HSE gives Fe2PdPt (space group P2/m) a largest spin moment on one atom of 3.592 μB. HSE gives a (100)-oriented surface of Br2Cl4Cs2V (space group I4/mmm) (thickness t = 11.0 Å) a largest spin moment on one atom of 1.010 μB. MS1 gives a Ru substitutional on Fe in AlFe2Mn (space group I4/mmm) (1 of 16 replaced) (remark: doubtful: the cells may be in different spin or electronic states, so their differences needn't come from the stated change) a largest spin moment on one atom of 2.187 μB. r2SCAN+D3(BJ) predicts that a 2D sheet of I6Mn2Pb (space group C2/m) (layer count 1) has a largest spin moment on one atom of 4.651 μB.